ζ-niobium pentoxide, copper at an interstitial site
functional: HSE06
remark: a lower state may be missing; a less sure level; may be too deep; less sure for a partly filled d or f shell; the host's gap is unsure; this method missed its lab check
transition level above valence band (+1/0): 4.06 eV
transition level below conduction band (+1/0): 0.11 eV

CuAu-I GaAlAs₂, manganese incorporated on the gallium sublattice, an ordered alloy
functional: r2SCAN with HSE06 band edges
remark: less sure for a partly filled d or f shell; this method missed its lab check
transition level above valence band (0/-1): 0.28 eV
transition level below conduction band (0/-1): 1.57 eV

zircon-type hafnium silicate, carbon at an interstitial site
functional: DD-RSH-CAM
remark: a lower state may be missing; this method missed its lab check
transition level above valence band (-1/-2): 5.91 eV
transition level below conduction band (-1/-2): 2.95 eV

4H-SiC (space group P63mc), P on C's site next to a vacancy of Si, on the hexagonal site of Si and the quasi-cubic site of C, net spin 1 μB at charge 0 and 0 μB at charge -1
functional: r2SCAN
remark: the same atoms are lower as another defect; the spin is unsure; it has rearranged away from the named sites; this method missed its lab check
transition level above valence band (0/-1): 2.58 eV
transition level below conduction band (0/-1): 0.03 eV

Al7BN8 (space group Cm), Ga on Al's site, an ordered alloy, on the 4b site with 4 N neighbours at a mean 1.90 Å
functional: G0W0 from r2SCAN + r2SCAN relaxation energies
remark: a charge may not be stable; the host's gap may be too narrow; not converged with the cell's size; not checked against measurements
transition level above valence band (+2/+1): 1.12 eV

free-standing ML 2H-MoS₂ containing a same-plane V_SV_S divacancy
functional: rev-vdW-DF2
remark: such values missed their lab check
transition level above valence band (0/-1): 1.47 eV
transition level below conduction band (0/-1): 0.25 eV
transition level relative to the vacuum level (0/-1): -4.69 eV
transition level above valence band (-1/-2): 2.36 eV
transition level below conduction band (-1/-2): -0.64 eV
transition level relative to the vacuum level (-1/-2): -3.80 eV

monoclinic zirconia (space group P2₁/c), cobalt incorporated on the zirconium sublattice, net spin 4 μB at charge +1 and 5 μB at charge 0
functional: r2SCAN
remark: the same atoms are lower as another defect; the spin is unsure; the host itself traps this carrier about as well; this method missed its lab check
transition level above valence band (+1/0): 0.08 eV
transition level below conduction band (+1/0): 4.07 eV

diamond-cubic Ge (space group Fd-3m), Sn on Ge's site next to interstitial H, net spin 0 μB at charge +1 and 1 μB at charge 0, in a metastable form at charge +1
functional: HSE06
remark: one charge is never the lowest (negative U); the pair isn't bound at some charges; one charge would lose its carrier to a band
transition level above valence band (+1/0): -0.09 eV
transition level below conduction band (+1/0): 0.89 eV

YAl₃N₄ (space group Cm), silicon incorporated on the aluminum sublattice, an ordered alloy, on the 2a site with 4 N neighbours at a mean 1.96 Å
functional: DD-RSH-CAM
remark: this method missed its lab check
transition level above valence band (+1/-1): 4.11 eV
transition level below conduction band (+1/-1): 0.16 eV

F substituting for Se in free-standing monolayer 1T-PtSe₂
functional: dielectric-dependent range-separated hybrid r2SCAN
remark: such values missed their lab check
transition level above valence band (+1/0): 1.05 eV
transition level below conduction band (+1/0): 1.43 eV
transition level relative to the vacuum level (+1/0): -5.39 eV
transition level above valence band (0/-1): 2.02 eV
transition level below conduction band (0/-1): 0.45 eV
transition level relative to the vacuum level (0/-1): -4.42 eV

alpha-SnO (space group P4/nmm), interstitial Cl
functional: r2SCAN+rVV10 with HSE06 band edges + a hydrogenic model with r2SCAN's band mass
remark: an unsure finite-size correction; a lower state may be missing; this method missed its lab check
transition level above valence band (+1/0): 0.26 eV
transition level below conduction band (+1/0): 0.01 eV

alpha-silicon nitride (space group P31c), barium incorporated on the silicon sublattice, on the 6c site with 4 N neighbours at a mean 1.74 Å
functional: r2SCAN with HSE06 band edges + a polaron self-interaction correction
remark: a charge may not be stable; the host's gap may be too narrow
transition level above valence band (-1/-2): 3.19 eV
transition level below conduction band (-1/-2): 2.95 eV

BN (space group F-43m), interstitial Mo
functional: DD-RSH-CAM
remark: a lower state may be missing; not converged with the cell's size; less sure for a partly filled d or f shell; a charge may not be stable; this method missed its lab check
transition level above valence band (+2/+1): 2.09 eV
transition level below conduction band (+2/+1): 4.45 eV

gallium nitride (GaN), palladium at an interstitial site
functional: DD-RSH-CAM
remark: a lower state may be missing; less sure for a partly filled d or f shell; a charge may not be stable; this method missed its lab check
transition level above valence band (+3/+2): 0.03 eV
transition level below conduction band (+3/+2): 3.61 eV
transition level above valence band (+2/+1): 1.37 eV
transition level below conduction band (+2/+1): 2.26 eV
transition level above valence band (+1/0): 1.48 eV
transition level below conduction band (+1/0): 2.16 eV

V_Si point defect in a suspended MoSi₂N₄ monolayer
functional: rev-vdW-DF2
remark: a carrier spreads over the cell; such values missed their lab check
transition level above valence band (0/-1): 0.14 eV
transition level below conduction band (0/-1): 1.62 eV
transition level relative to the vacuum level (0/-1): -5.44 eV

zinc orthostannate (Zn₂SnO₄) (space group P4₁22), magnesium at an interstitial site
functional: DD-RSH-CAM + a hydrogenic model with r2SCAN's band mass
remark: a lower state may be missing; the host's gap may be too wide; this method missed its lab check
transition level above valence band (+1/0): 4.75 eV
transition level below conduction band (+1/0): 0.03 eV

zinc-blende GeSi (space group F-43m), Ca on Si's site
functional: DD-RSH-CAM
remark: a charge may not be stable
transition level above valence band (-1/-2): 0.59 eV
transition level below conduction band (-1/-2): 0.42 eV

vacancy of Sn beside a vacancy of S in free-standing monolayer 1T-SnS2
functional: rev-vdW-DF2
remark: one charge is never the lowest in HSE06 (negative U); such values missed their lab check
transition level above valence band (0/-1): 1.96 eV
transition level below conduction band (0/-1): -0.48 eV
transition level relative to the vacuum level (0/-1): -4.99 eV

Li adatom defect in free-standing monolayer InSe
functional: r2SCAN+rVV10 with spin–orbit coupling
remark: a shallow level, mostly set by the cell's size; depends on the cell's size; such values missed their lab check
transition level above valence band (+1/0): 1.69 eV
transition level below conduction band (+1/0): 0.36 eV
transition level relative to the vacuum level (+1/0): -4.55 eV

wurtzite CdSe (space group P63mc), As on Cd's site
functional: r2SCAN+rVV10 with HSE06 band edges
remark: spin-orbit coupling matters here, and is left out; a charge may not be stable
transition level above valence band (+2/+1): 0.01 eV
transition level below conduction band (+2/+1): 1.58 eV

YAG garnet, tantalum incorporated on the aluminum sublattice, on the 16a site with 6 O neighbours at a mean 1.92 Å
functional: DD-RSH-CAM
remark: spin-orbit coupling matters here, and is left out; less sure for a partly filled d or f shell; the host's gap may be too wide
transition level above valence band (+2/+1): 5.71 eV
transition level below conduction band (+2/+1): 2.38 eV
transition level above valence band (+1/0): 6.71 eV
transition level below conduction band (+1/0): 1.38 eV

hexagonal lanthanum oxide, nitrogen–vacancy defect pair (N_{O}–V_{La}), in its lowest form at each charge
functional: DD-r2SCAN
remark: not checked against measurements
transition level above valence band (+2/+1): 2.64 eV
pressure coefficient of the transition level's height above the valence band (+2/+1): -27 meV/GPa
pressure coefficient of the transition level's depth below the conduction band (+2/+1): 30 meV/GPa

O-for-Bi substitution in a freestanding monolayer of BiOCl
functional: dielectric-dependent range-separated hybrid r2SCAN
remark: the defect holds the carrier little better than the perfect sheet does; one charge is never the lowest in HSE06 (negative U); such values missed their lab check
transition level above valence band (+1/0): 0.51 eV
transition level below conduction band (+1/0): 4.42 eV
transition level relative to the vacuum level (+1/0): -8.30 eV

aluminum nitride (AlN), vacancy on the aluminum sublattice, net spin 2 μB at charge +1 and 3 μB at charge 0
functional: HISS
remark: may be a broken-symmetry spin state; this method missed its lab check
transition level above valence band (+1/0): 1.67 eV
transition level below conduction band (+1/0): 4.94 eV

wurtzite beryllium oxide, silicon at an interstitial site
functional: HSE06
remark: a lower state may be missing; the host's gap may be too narrow; this method missed its lab check
transition level above valence band (+4/+2): 3.78 eV
transition level below conduction band (+4/+2): 5.79 eV
transition level above valence band (+2/0): 6.11 eV
transition level below conduction band (+2/0): 3.45 eV
transition level above valence band (0/-1): 6.57 eV
transition level below conduction band (0/-1): 2.99 eV

alpha-quartz silica, boron–hydrogen defect pair (B_{Si}–Hᵢ), net spin 1 μB at charge +1 and 0 μB at charge 0
functional: DD-r2SCAN
transition level above valence band (+1/0): 1.72 eV
transition level below conduction band (+1/0): 8.86 eV

Y_W in free-standing monolayer 2H-WS₂
functional: HSE06
remark: such values missed their lab check
transition level above valence band (-1/-2): 2.09 eV
transition level below conduction band (-1/-2): 0.27 eV
transition level relative to the vacuum level (-1/-2): -4.03 eV

cubic yttrium oxide (space group Ia-3), chlorine incorporated on the oxygen sublattice, in its lowest form at each charge
functional: r2SCAN
remark: not checked against measurements
transition level above valence band (+1/0): 4.10 eV
pressure coefficient of the transition level's height above the valence band (+1/0): 13 meV/GPa
pressure coefficient of the transition level's depth below the conduction band (+1/0): 14 meV/GPa

extra Cu atom in low-density amorphous SiO₂, mean over cells' lowest sites
functional: r2SCAN+rVV10 on r2SCAN geometries
remark: not checked against measurements; the glass is a bond-switching model
transition level above valence band (+2/+1): 0.04 eV
transition level above valence band (+1/-1): 4.41 eV

MgAl2O4 spinel (space group Fd-3m), Na on Al's site
functional: HSE06
remark: the host's gap may be too narrow
transition level above valence band (-1/-2): 1.63 eV
transition level below conduction band (-1/-2): 5.55 eV

tantalum(V) nitride (Ta₃N₅) (space group Cmcm), ruthenium at an interstitial site
functional: r2SCAN with HSE06 band edges
remark: a lower state may be missing; less sure for a partly filled d or f shell
transition level above valence band (+4/+2): 0.65 eV
transition level below conduction band (+4/+2): 1.62 eV
transition level above valence band (+2/+1): 1.27 eV
transition level below conduction band (+2/+1): 1.00 eV
transition level above valence band (+1/0): 1.86 eV
transition level below conduction band (+1/0): 0.41 eV

N on O's site in amorphous InGaZnO4, at an O site originally bonded to In at 2.06 Å, Zn at 2.16 Å, In at 2.21 Å, In at 2.24 Å
functional: HSE06
remark: a learned potential made the glass; not checked against measurements, and a related check on crystals missed; one site in one model; includes a lasting rearrangement of the glass
transition level above valence band (+1/-1): 1.24 eV